We ran r2SCAN on yttrium palladium sulfide (YPd$_3$S$_4$) (Pm-3n) and found that its shear modulus is 28 GPa and its modulus of elasticity is 79 GPa.

When Br$_2$Na$_4$O (I4/mmm) is calculated with PBE, the shear modulus is 14.4 GPa and the modulus of elasticity is 36 GPa.